DFT results

Within DFT-r2SCAN, VRhGa₂ (R-3m) is found to have an average volume per atom of 15 Å³ per atom.
Within DFT-r2SCAN, MgAl2O4 (I-42d) is found to have a G-modulus of 58 GPa and an E-modulus of 153 GPa. In experiments on MgAl2O4 (cubic, Fd-3m), the Young's modulus is 271 GPa (polycrystal, 293 K). In experiments on MgAl2O4 (spinel, Fd-3m), the shear modulus is 108.5 GPa (298 K, isotropic average).